Calculated properties

formula	space group	method	result
TaFe2Ir	P4/mmm, no. 123	r2SCAN	largest on-site spin moment (sphere-integrated) 2.36 Bohr magnetons; average spin splitting in the highest 1 eV of occupied states 0.340 eV; average spin splitting in the lowest 1 eV of unoccupied states 0.33 eV; maximal spin polarization P of the charge current 7 %; ΔE (lowest non-altermagnetic order minus lowest altermagnetic order) 17 meV per magnetic atom
ZrInBi	P4/nmm	r2SCAN+rVV10	Fermi-level DOS including spin-orbit effects 0.47 per eV per atom
LaRhPdAs2	P4/nmm	r2SCAN	average volume per atom 19.1 Å³ per atom
PdInSn	Fmmm, no. 69	r2SCAN	average QTAIM atomic volume of Pd 19.1 Å³; average QTAIM atomic volume of In 20.6 Å³; average QTAIM atomic volume of Sn 22.0 Å³